Computed values

formula & space group & method & surface energy [J/m^2] \\
\hline
(01-12)-oriented HgCd2F6 surface & P-3m1 & r²SCAN+rVV10 & 0.7 \\
(0 1 0)-oriented Ba12Zn11PdZr2S28 surface & P1 & r²SCAN & 0.5 \\